Calculated properties

MgZn2Se3 (space group P3m1) was studied in PET-MAD-S 1.6 (machine-learned potential), where its lowest ω_opt(Γ) (< 0 if imaginary) equals 48.60 cm⁻¹.
Within r2SCAN, Ta3Pd2 (space group I4/mmm) (+2% biaxial strain in the (001) plane) is found to have an atomic volume of 17.0 Å^3/atom.
Within PBEsol, TaAgNiCu (space group I-4m2) is found to have a bulk modulus B of 192 GPa.
Within PBEsol, Sr2Ir2GaGe (space group P4mm) is found to have a computed electronic band gap of 0.00 eV.
Within HSE06, chalcopyrite ZnGeAs2 is found to have an ω_max(Γ) of the simulation cell of 278.7 cm⁻¹.
Within HSE06, SnZrGe2O7 (space group C2) is found to have an E_form of -2.08 eV atom⁻¹.
IrPS (space group P213) was studied in HSE03, where its computed min. direct gap equals 3.049 eV.
TaAgPtNi (space group I-4m2) was studied in PET-OMat-S (machine-learned potential), where its C44 equals 82.45 GPa and its ν (Hill average) equals 0.386.
RhAsSe (space group P213) was studied in r2SCAN, where its E_form equals -0.67 eV atom⁻¹.
Sr2TiPbO6 (space group Fm-3m) was studied in rSCAN, where its electron effective mass m* equals 0.38 m_0.
Within r2SCAN, Sc6Sn2C (space group P-3m1) is found to have an atomic volume of 20.7 Å^3/atom.
Within r2SCAN, AlBP2 (space group P3m1) (+1.5% uniaxial strain along [1-100], other dimensions held) is found to have a computed electronic band gap of 0.74 eV.